Simulation summary

crystal  symmetry  system  theory  d_min(In–Sb) at peak stress (neighbor pairs of the unstrained lattice) [Å]  d_max(In–Sb) at peak stress over pairs that are neighbors at zero strain [Å]
InSb  F-43m  in shear on (111) along [11-2], other stresses relaxed  r²SCAN  2.83  2.90